compound & system & method & remark & result \\
\hline
SiBrCl3(ads) → SiBrCl2(ads) + Cl(ads) on C54-TiSi2(131) (Si/Ti termination, a < b < c) & - & RPBE//rev-vdW-DF2 & the reactant is unbound in this method, so this means little & activation barrier from the adsorbed reactant 0.03 eV \\
the reaction N(CH3)2* → CH3NCH2* + H* on Al-terminated θ-CuAl2(001) precovered with 13.7 O per nm² & 1.46 nm² cell & rev-vdW-DF2 & this method missed its lab check on clean surfaces' barriers; the surface itself rearranges; the layer rearranges into a lower form than its reference; the layer has a lower arrangement that the search missed; the barrier may be too high, as the path starts above the reactants' lowest state; counts from the reactant's rearranged layer; the top may be too high, as its layer is in a higher form than the reactant's; may include a further rebuilding of the surface & activation barrier from the adsorbed reactant 2.05 eV \\
elementary step Hf(HCl)(NH2)Cl* → Hf(NH2)Cl* + HCl* on HfN(100) with mixed Hf/N termination & - & r²SCAN+rVV10//rev-vdW-DF2 & the same calculation in rev-vdW-DF2 missed its lab check; freeing the products takes more than this barrier; a reactant or product has no intact minimum; further bonds break past the saddle & activation barrier from the adsorbed reactant 0.21 eV \\
reaction Zr(N(CH3)2)3(Cp)* → Zr(N(CH3)2)2(Cp)* + N(CH3)2* on Si-terminated ZrSi2(021) (axes c < a < b) & - & rev-vdW-DF2 & this method missed its lab check & activation barrier from the adsorbed reactant 0.38 eV; energy of the transition state relative to the gas-phase reactant -0.99 eV \\
bond scission in Si3H8* giving SiH3SiH2SiH2* + H* on Si-terminated tetragonal WSi2(112) after adsorption of an additional 14.5 Si atoms nm⁻² & slab cell with a surface area of 1.24 nm² & rev-vdW-DF2 & this method missed its lab check on clean surfaces' barriers; the surface itself rearranges; the layer rearranges into a lower form than its reference; an adsorbed state may be short-lived; the barrier may be far too high, as the path may not begin at the reactant's lowest pose; the search may have missed a lower arrangement of the layer & activation barrier from the adsorbed reactant 0.63 eV \\
the reaction CHCHCCH* → CHCCH* + CH* on Mo/Si-terminated tetragonal MoSi2(110) & - & rev-vdW-DF2 & this method missed its lab check & activation barrier from the adsorbed reactant 1.51 eV \\
reaction Ru(EtCp)(dmpd)* → Ru(dmpd)* + (EtCp)* on Ru(10-15) precovered with 11.8 H per nm² & 1.69 nm² cell, dmpd: 2,4-dimethylpentadienyl & rev-vdW-DF2 & this method missed its lab check on clean surfaces' barriers; the barrier may be far too high, as the path may not begin at the reactant's lowest pose; DFT didn't follow the whole path & activation barrier from the adsorbed reactant 1.74 eV; energy of the transition state relative to the gas-phase reactant -1.06 eV \\
the reaction AlH(CH3)2* → Al(CH3)2* + H* on Al-terminated RuAl(100) precovered with 22.3 Ru per nm² & 1.07 nm² cell & r²SCAN+rVV10//rev-vdW-DF2 & the same calculation in rev-vdW-DF2 missed its lab check on clean surfaces' barriers; a bond is so stretched that an adsorbate may be little more than its pieces; the program warned about an electronic state; an adsorbed state may be short-lived; it may split as it lands; the layer has a lower arrangement that the search missed; the layer is metastable & activation barrier from the adsorbed reactant 0.04 eV \\